Al1 As2 Sc1 (P4/mmm) by DFT (LDA) => elastic stiffness c33 176.4 GPa, elastic stiffness c44 28.90 GPa, Voigt-Reuss-Hill Poisson ratio ν_VRH 0.273, speed of sound (longitudinal, polycrystalline) 5.648 km/s, polycrystalline shear wave velocity 3.155 km/s, Debye temperature derived from elastic moduli 392.2 K
ReRu3 (P63/mmc), +1.5% biaxial strain in the (10-10) plane by DFT (PBEsol) => near-Fermi-level density of states (DOS, window half-width ≈ 0.2 eV) 0.730 states/eV per atom, strain energy 13.69 meV/atom, ⟨σ∥⟩ (tension positive) 10.66 GPa